First-principles data

formula & space group & functional & cell volume per atom [Å^3/atom] \\
\hline
Pb2Si3C4Ge & P3m1 & rev-vdW-DF2 & 15.1 \\